Calculations on N on O's site next to Sr on Hf's site in monoclinic HfO2 (P21/c) (charge +2, spin 1/2, on the O site with 3 Hf at a mean 2.08 Å, about C1 symmetry, nucleus: Hf with 7 O at 2.02 to 2.24 Å and 1 N at 2.56 Å, 2.56 Å from the atom with the most spin) with PBEsol on HSE06 geometries (remark: the isotropic part lacks core polarization) yield an A_iso(¹⁷⁷Hf) of 18.0 MHz and a dipolar ¹⁷⁷Hf hyperfine coupling constant T (A∥ = a_iso + 2T) of 1.06 MHz. Calculations on an Al–N defect pair (AlZr–NO) in HZO (HfZrO4) (Pc, No. 7) (polar orthorhombic phase, Hf and Zr in alternate (001) planes, charge +1, spin 1/2, on the O site with 1 Hf and 2 Zr at a mean 2.11 Å, about C1 symmetry, nucleus: Hf with 6 O at 2.03 to 2.20 Å and 1 N at 2.34 Å, 2.34 Å from the atom with the most spin) with HSE (remark: the isotropic part lacks core polarization) yield an A_iso(¹⁷⁷Hf) of -15.8 MHz and a dipolar ¹⁷⁷Hf hyperfine coupling constant T (A∥ = a_iso + 2T) of -0.66 MHz. Calculations on a F–vacancy defect pair (FO–VHf) in zircon-type hafnium silicate (charge 0, spin 1/2, about C1 symmetry, nucleus: Hf with 8 O at 2.11 to 2.27 Å, 4.17 Å from the atom with the most spin) with r2SCAN on HSE06 geometries (remark: this charge is never the stable one; the isotropic part lacks core polarization) yield an A_iso(¹⁷⁷Hf) of -1.43 MHz and a dipolar ¹⁷⁷Hf hyperfine coupling constant T (A∥ = a_iso + 2T) of 0.16 MHz.